Calculations on the reaction O-H* + Hf(NMe2)4 → O-Hf(NMe2)3* + HNMe2 (Hf(NMe2)4 = tetrakis(dimethylamido)hafnium) at a full inhibitor layer of CF3COOH (bound by CF3COOH + OH* → C2O2F3* + H2O; 3.4 per nm²), less one molecule per cell, on amorphous SiO2 with 4.1 OH/nm² (surface cell area 1.45 nm²) with r²SCAN+rVV10 (remark: not checked against measurements; one patch of a glass that a learned potential made; the slab has a lower form) yield a ΔE_rxn (separated reactants → adsorbed products) of -1.80 eV and an energy of the separated products relative to the separated reactants of -1.29 eV.
Calculations on the reaction CH3CCH2* → CH3CCH* + H* on Al-terminated θ-CuAl2(001) with r²SCAN+rVV10//rev-vdW-DF2 (remark: not checked against measurements) yield a reaction energy at infinite separation of the adsorbed species of 0.55 eV.
Calculations on the reaction Ru(EtCp)(dmpd)* → Ru(cyclo[C(CH2CH3)CCHCHCH])(dmpd)* + H* on Ru(10-15) (dmpd: 2,4-dimethylpentadienyl) with RPBE//rev-vdW-DF2 (remark: this method puts whole depositions too far uphill) yield a reaction energy at infinite separation of the adsorbed species of -0.80 eV.
Calculations on the reaction Ti(N(CH3)2)2(NH2)Cl* → Ti(N(CH3)2)2Cl* + NH2* on N/Ti-terminated TiN(100) with r²SCAN+rVV10//rev-vdW-DF2 (remark: this method puts whole depositions too far uphill) yield a reaction energy at infinite separation of the adsorbed species of 1.51 eV.
With r²SCAN+rVV10//rev-vdW-DF2, we obtain for the dissociation step SiCl(a) → Cl(a) + Si(a) on IrSi(011) (Si-terminated, b < a < c) (remark: not checked against measurements) a reaction energy at infinite separation of the adsorbed species of -0.24 eV.
Calculations on the reaction Ga-O + HF → Ga-F + H-O of one molecule with one Ga-O bond in amorphous InGaZnO4 (lowest found in a search over such bonds) with r²SCAN+rVV10 (remark: this method missed its lab check on reaction energies; a learned potential made the glass; the search is unsure in glasses with a metal; the attacked bond doesn't fully break) yield a ΔrE relative to the infinitely separated molecule and glass, negative if exoergic of -1.50 eV.
With r²SCAN+rVV10//rev-vdW-DF2, we obtain for *CHOH → *HCO + *H on the Al/Ir-terminated IrAl(110) facet (remark: not checked against measurements) a reaction energy at infinite separation of the adsorbed species of -0.65 eV.
Calculations on the reaction TiCpCl2* → TiCl2* + (Cp)* on Si-terminated C54-TiSi2(111) with r²SCAN+rVV10//rev-vdW-DF2 (remark: this method puts whole depositions too far uphill; the surface itself rearranges) yield a reaction energy at infinite separation of the adsorbed species of 0.56 eV.
Calculations on the etch step *WCl5 + *Cl → WCl6(g) (the W is an adatom, and takes Cl from the terrace) on W(110) with 0.9×10¹⁴ Cl/cm² on its terrace (1.13 nm² supercell) with RPBE//r²SCAN+rVV10 (remark: not checked against measurements; the initial surface has a lower form) yield a reaction energy to the separated products of 4.38 eV and a reaction energy to the adsorbed product in its most stable configuration found of 2.86 eV.
With RPBE//rev-vdW-DF2, we obtain for breakdown of CH2CCHCCH already adsorbed on Ni/Si-terminated NiSi(111) into CH2CCHC* and CH* (remark: not checked against measurements) a reaction energy at infinite separation of the adsorbed species of 0.68 eV.
Calculations on the reaction MoO2Cl2 → MoO2Cl* + Cl* at a full inhibitor layer of 3-hexyne (bound by hexyne → C6H9* + ½ H2; 3.3 per nm²), less one molecule per cell, on pristine Mo(110) (surface cell area 1.54 nm²) with rev-vdW-DF2//r²SCAN+rVV10 (remark: not checked against measurements; other bonds change too) yield a ΔE_rxn (separated reactants → adsorbed products) of -4.15 eV.
Calculations on the surface reaction Pt(CH3)2* + O* ⟶ Pt(CH2)(CH3)* + OH* on the Pt(111) slab with optB88-vdW//rev-vdW-DF2 (remark: this method puts whole depositions too far uphill) yield a reaction energy at infinite separation of the adsorbed species of -0.24 eV.